* SnTe5 (P-3m1): r2SCAN+rVV10 magnetization M 0.00 μB/atom
* AgHf2 (I4/mmm, tetragonal): PBEsol magnetization M 0.00 μB/atom
* NbTa3Li4O12 (R3, rhombohedral): r2SCAN+rVV10 magnetization M 0.00 μB/atom
* Zn2HgSe3 (Cc, monoclinic): r2SCAN+rVV10 magnetization M 0.00 μB/atom